SiC [F-43m], O on C's site at the C core of the Lomer edge dislocation, Burgers vector 1/2⟨110⟩, line along ⟨110⟩, glide plane (001), core structure: 5/7 ring, one defect per 12.3 Å of line; dielectric-dependent r2SCAN hybrid on r2SCAN geometries (remark: the same calculation in r2SCAN missed its lab check in Si; may be much too strong, as the cell's other dislocations add to the shear; the crystal between the cell's cores is strongly sheared); segregation energy to the dislocation for charge state +2, sign chosen so that positive means attraction: 1.21 eV
silicon [Fd-3m], interstitial germanium atom at a 30° Shockley partial dislocation, Burgers vector 1/6⟨112⟩, line along ⟨110⟩, glide plane (111), core structure: glide set, with its core atoms paired along the line, one defect per 15.4 Å of line; r2SCAN (remark: this method missed its lab check); dislocation binding energy with the Fermi level at the middle of the band gap, positive if attractive, defect charge +2 in the bulk and 0 at the dislocation core: 1.75 eV; segregation energy to the dislocation for charge state +1, sign chosen so that positive means attraction: 1.71 eV; segregation energy to the dislocation for charge state 0, sign chosen so that positive means attraction: 1.81 eV